Calculated properties

At the r2SCAN+rVV10 level, anti-Ruddlesden-Popper Ca4Sb2O in I4/mmm, tetragonal shows a shear modulus of 38 GPa and an E of 93 GPa.